Simulation summary

Crystal; Symmetry; Functional; Heat of formation [eV atom⁻¹]
As3Sb2U3; I4/mmm; r2SCAN+rVV10; -0.84